Calculated properties

Formula & Case & Functional & Remark & E$_F$ − E$_V$ at p = 10×10¹³ cm⁻² [meV] & E$_F$ − E$_V$ at p = 3×10¹³ cm⁻² [meV] & E$_F$ − E$_V$ at p = 1×10¹³ cm⁻² [meV] & E$_F$ − E$_{CBM}$ at an electron doping of 1×10¹³ cm⁻² [meV] & E$_F$ − E$_{CBM}$ at an electron doping of 3×10¹³ cm⁻² [meV] \\
\hline
CuInP2S6-type monolayer of CuBiP2S6 in its polar form & the polar form is taken with its dipole pointing up, doped by two symmetric gates, carriers at 300 K, atoms held fixed & LDA & not checked against measurements; rough if the carriers fill a light pocket & -26 & 24 & 56 & 0 & 49 \\